DFT results

Si (Fd-3m), interstitial C at the 90° Shockley partial, Burgers vector 1/6⟨112⟩, line along ⟨110⟩, glide plane (111), core structure: glide set, with the single-period reconstruction, one defect per 15.4 Å of line | DFT-r2SCAN | distance from C to its nearest atom (in the bulk, charge 0): 1.73 Å | Löwdin charge of C (in the bulk, charge 0): -1.02 e | relaxation volume (in the bulk, charge 0): 7.9 Å³